Computed values

A substitutional In impurity at the Sn site (site 2 of 2) in Sn3Ag2Se8 (space group No. 12) (1 in 6) was studied in r2SCAN meta-GGA, where its calculated gap between filled and empty levels equals 0.000 eV.
A neutral vacant Sb site (site 4 of 4) in ordered AlP0.125As0.375Sb0.5 (space group No. 6) (32-atom cell) was studied in SOGGA, where its calculated gap between filled and empty levels equals 0.000 eV.
A substitutional N impurity at the O site (3-fold site) in M-type TaGdO4 (space group No. 15) (1 in 16) was studied in HSE06 hybrid DFT, where its calculated gap between filled and empty levels equals 2.359 eV, its net spin moment of the cell equals 29 μB and its largest spin moment on one atom equals 6.945 μB.
Sn2Ga19P15Sb6 (space group No. 8) (middle pair) was studied in r²SCAN-L, where its calculated gap between filled and empty levels equals 0.045 eV.
Within GW (G₀W₀@r²SCAN), a substitutional Ir impurity at the Ga site in corundum-type Ga2O3 (1 in 16) is found to have a calculated gap between filled and empty levels of 2.863 eV.
Sn5Ge8Si (space group Cm) was studied in r2SCAN meta-GGA, where its calculated gap between filled and empty levels equals 0.000 eV.
Within DD-RSH-CAM, a substitutional Pt impurity at the Ag site (10-fold site) in AgSrO2 (space group No. 12) (1 in 6) is found to have a calculated gap between filled and empty levels of 1.190 eV, a net spin moment of the cell of 1 μB and a largest spin moment on one atom of 0.574 μB.
Within r2SCAN meta-GGA, a neutral Al-on-P antisite (next to 3 Al and 1 Ga) in GaAl3P3As (space group Pm) (32-atom cell) (remark: doubtful: the moment doesn't fit the electron count, so bands are partly filled on this k-mesh) is found to have a calculated gap between filled and empty levels of 0.000 eV and a calculated widest gap near the Fermi level of 0.235 eV.
P substituting for S (site 4 of 8) in WMo4S8Se2 (space group Cm) (1 in 24) was studied in HSE06 hybrid DFT, where its calculated gap between filled and empty levels equals 0.000 eV.
Fe substituting for Cu in stannite Cu2CdGeSe4 (space group I-42m) (1 in 8) was studied in TPSSh (remark: doubtful: the moment doesn't fit the electron count, so bands are partly filled on this k-mesh), where its calculated gap between filled and empty levels equals 0.000 eV, its net spin moment of the cell equals 3.25 μB and its largest spin moment on one atom equals 2.938 μB.
A neutral Tl interstitial in BaTlO6I (space group P312) (27-atom cell) was studied in r2SCAN meta-GGA, where its calculated gap between filled and empty levels equals 0.255 eV.
Within rVV10, Bi substituting for Mo (site 1 of 3) in WMo3SSe7 (space group P3m1) (1 in 12) (remark: doubtful) is found to have a calculated gap between filled and empty levels of 0.000 eV.
Within HSE06 hybrid DFT, a substitutional Ge impurity at the Al site (next to 1 As and 3 P) in ordered AlP0.25As0.25Sb0.5 (space group No. 160) (1 in 16) is found to have a calculated gap between filled and empty levels of 0.000 eV.
Cr substituting for Si in SiN2 (space group Pa-3) (1 in 16) was studied in DFT-LDA, where its calculated gap between filled and empty levels equals 0.269 eV.
A substitutional Al impurity at the Si site (next to 1 Ge and 3 Si) in ordered Si0.5Ge0.25Sn0.25 (space group No. 10) (1 in 16) was studied in HSE06 hybrid DFT, where its calculated gap between filled and empty levels equals 0.000 eV.
Within rVV10, a substitutional Ru impurity at the In site in InSiTe3 (space group No. 162) (1 in 6) is found to have a calculated gap between filled and empty levels of 0.000 eV.
A substitutional Sn impurity at the In site (site 5 of 6) in In6PAs2Sb3 (space group No. 1) (1 in 12) was studied in GGA-PBEsol, where its calculated gap between filled and empty levels equals 0.000 eV.
Within DFT-LDA, Sn substituting for Cd in chalcopyrite CdSiAs2 (space group I-42d) (1 in 8) is found to have a calculated gap between filled and empty levels of 0.000 eV.
Ti substituting for Al in Sr3Al2P4 (space group C2/c) (12.5% Ti) was studied in DD-r²SCANH, where its calculated gap between filled and empty levels equals 1.480 eV, its net spin moment of the cell equals 1 μB and its largest spin moment on one atom equals 0.745 μB.
Hg2CdS2Se (space group No. 36) was studied in GGA-PBEsol, where its calculated gap between filled and empty levels equals 0.000 eV.
Within DFT-LDA, a substitutional Mo impurity at the P site in PH4I (space group No. 129) (1 in 8) is found to have a calculated gap between filled and empty levels of 0.839 eV.
Within GGA-PBEsol, a neutral Hg interstitial in Hg5ZnS6 (space group P3m1) (36-atom cell) is found to have a calculated gap between filled and empty levels of 0.029 eV.
Within rVV10, a neutral Bi vacancy (site 2 of 4) in Bi4Sb2SeTe8 (space group P3m1) (45-atom cell) (remark: doubtful: the moment doesn't fit the electron count, so bands are partly filled on this k-mesh) is found to have a calculated gap between filled and empty levels of 0.000 eV.
ordered PbSe0.5Te0.5 (space group No. 10) was studied in HSE06 hybrid DFT, where its calculated gap between filled and empty levels equals 0.832 eV.